Compound & Space group & Theory & Electronic permittivity in HSE06 \\
\hline
ZrGeO4 & I4_1/a & HSE06, on the structure from r2SCAN & 4.29 \\